First-principles data

Crystal	System	Theory	Remark	Result
clean Si-Co-Si trilayer-terminated CoSi<sub>2</sub>(111)	N atom (bonded to 2 C and Si, and to Si of the surface; one of 2 alike) of intact adsorbed SiH(NMe2)3, surface concentration Γ = 0.91 nm⁻²	r²SCAN on r²SCAN+rVV10 geometries	at best metastable, as a reacted form is lower; the hole is probably overscreened in this small cell	Bader charge on N in the core-hole state, including the charge of the hole -1.38 e; ΔN<sub>Bader</sub> of the adsorbate (core-hole state minus ground state, overestimates charge transfer) 0.41
reaction MoH2(Cp)* → MoH2* + (Cp)* on Si-terminated hexagonal MoSi2(10-11)	-	optB88-vdW//rev-vdW-DF2	this method puts whole depositions too far uphill; the surface itself rearranges; an adsorbed atom has sunk below the surface	reaction energy at infinite separation of the adsorbed species 2.11 eV
Sn_2 on TiN(111):NH, with NH in all sites of the next N layer	putative global minimum, unreacted with the surface	GGA-PBEsol	the same calculation in r2SCAN+rVV10 missed its lab check; an idealized termination	cluster binding energy per atom vs. separated adatoms on the surface (positive = bound) -0.27 eV; reaction energy for cluster(N) → cluster(N−1) + isolated adatom, all adsorbed -0.55 eV
low-density amorphous InGaZnO<sub>4</sub> (4.75 g/cm³)	Ga atom (neighbours O at 1.79, 1.83 and 1.88 Å; H at 1.57 Å; nearest metal Ga at 3.00 Å; 1.57 Å from the defect) at interstitial H (charge -1; as H on metal; nearest metals Ga at 1.6 Å, In at 2.3 Å, Zn at 2.7 Å, Ga at 3.0 Å and Ga at 3.0 Å)	r²SCAN	not checked against measurements; a learned potential made the glass; usually not the lowest form at this charge; includes a lasting rearrangement of the glass; without the cell's charged background, about 0.2 eV higher per unit of positive charge; with the core hole its sign may differ	initial-state contribution to the Ga 1s binding energy shift from the average over Ga atoms in the defect-free film -0.30 eV; Ga 1s binding energy shift in the initial-state approximation, relative to the same atom without the defect -0.30 eV